Calculated properties

r2SCAN+rVV10 gives the (20-1) surface of Sb3Te2S2 (C2/m) a surface energy of 0.3 J m-2.

r2SCAN+rVV10 gives a (230)-oriented surface of In3GaN4 (Pmn21, No. 31) a surface energy of 1.8 J m-2.

DFT-r2SCAN gives a (0001)-oriented surface of Mg6PdTi5Br36 (P321, No. 150) a surface energy of 0.0 J m-2.

DFT-r2SCAN gives a (001)-oriented surface of CaCu5Al7 (Imm2, No. 44) a surface energy of 1.3 J m-2.

DFT-r2SCAN predicts that a (21-30)-oriented surface of Nb3IrAl2 (P6/mmm, No. 191) has a surface energy of 2.4 J m-2.

r2SCAN+rVV10 predicts that a (0001)-oriented surface of CsAc3Sb2S2 (R-3m, No. 166) has a surface energy of 0.4 J m-2.

DFT-r2SCAN gives a (101)-oriented surface of Cs16Rb8La8H4OF42 (P1, No. 1) a surface energy of 0.3 J m-2.

DFT-r2SCAN predicts that the (11-20) surface of La6RuGa2 (P-62m) has a surface energy of 0.8 J m-2.

DFT-r2SCAN gives a (201)-oriented surface of Na2LiBa4AgTe4F4 (P222, No. 16) a surface energy of 0.5 J m-2.

DFT-r2SCAN predicts that a (110)-oriented surface of SnGe4Si3 (P-43m, No. 215) (remark: may be polar) has a surface energy of 1.2 J m-2.

r2SCAN+rVV10 gives a (211)-oriented surface of MgBe31C16 (I-43m, No. 217) a surface energy of 2.7 J m-2.

DFT-r2SCAN gives a (730)-oriented surface of Mg5Zn2O7 (Cmc21, No. 36) a surface energy of 1.4 J m-2.

r2SCAN+rVV10 predicts that a (0001)-oriented surface of NaSnP (P63mc, No. 186) has a surface energy of 0.5 J m-2.

DFT-r2SCAN gives a (211)-oriented surface of TaTc24Ge4 (I-43m, No. 217) a surface energy of 2.6 J m-2.

DFT-r2SCAN gives the (10-14) surface of Pd6Au3In (R-3m) a surface energy of 1.3 J m-2.

DFT-r2SCAN predicts that a (111)-oriented surface of Y5Ni10Al2 (Cm, No. 8) (ISPIN = 1) has a surface energy of 1.7 J m-2.

DFT-r2SCAN predicts that a (0001)-oriented surface of ReOs3Ir3 (P63/m, No. 176) has a surface energy of 3.0 J m-2.

DFT-r2SCAN predicts that a (010)-oriented surface of lead aluminate (Ama2, No. 40) has a surface energy of 1.1 J m-2.

DFT-r2SCAN predicts that a (001)-oriented surface of K2MgH4 (Pnma, No. 62) has a surface energy of 0.2 J m-2.

DFT-r2SCAN predicts that a (010)-oriented surface of TlAg2Zn2(AsO4)3 (C2/c, No. 15) has a surface energy of 0.6 J m-2.

DFT-r2SCAN predicts that a (11-21)-oriented surface of La5Ge3C (P63/mcm, No. 193) has a surface energy of 0.8 J m-2.

DFT-r2SCAN gives a (111)-oriented surface of Li2ZnF4 (Cmmm, No. 65) (remark: perhaps lowered by a distortion) a surface energy of 0.3 J m-2.

DFT-r2SCAN predicts that a (100)-oriented surface of CsCl-type TiRu has a surface energy of 3.0 J m-2.

r2SCAN+rVV10 predicts that a (0001)-oriented surface of InSnNb2S4 (R-3m, No. 166) has a surface energy of 0.2 J m-2.

DFT-r2SCAN gives a (210)-oriented surface of Cs2HgRu(CN)6 (Fm-3m, No. 225) (remark: perhaps lowered by a distortion) a surface energy of 0.4 J m-2.

DFT-r2SCAN predicts that a (001)-oriented surface of Ra3Ti2O7 (I4/mmm, No. 139) has a surface energy of 0.3 J m-2.

DFT-r2SCAN gives a (210)-oriented surface of B20 ruthenium monosilicide a surface energy of 2.5 J m-2.

DFT-r2SCAN gives the (114) surface of tetragonal CrB (I41/amd) a surface energy of 3.0 J m-2.

r2SCAN+rVV10 gives a (11-2)-oriented surface of Sr3BrCl5 (C2/m, No. 12) (remark: perhaps lowered by a distortion) a surface energy of 0.4 J m-2.

DFT-r2SCAN predicts that a (101)-oriented surface of WReCo2P2 (Pmn21, No. 31) has a surface energy of 2.1 J m-2.

DFT-r2SCAN gives a (110)-oriented surface of RbCuZrS3 (Cmcm, No. 63) a surface energy of 0.5 J m-2.

DFT-r2SCAN gives a (210)-oriented surface of Al4HfCSe6 (F-43m, No. 216) (remark: perhaps lowered by a distortion) a surface energy of 0.7 J m-2.